Crystal	Symmetry	Method	Weyl node separation (nodes closest to E_F, HSE06) [Å⁻¹]	log10 of the conduction electron concentration in cm⁻³ at 300 K (HSE06)
ScTaN2	P63/mmc, No. 194	HSE06 with spin-orbit coupling	0.00	17.3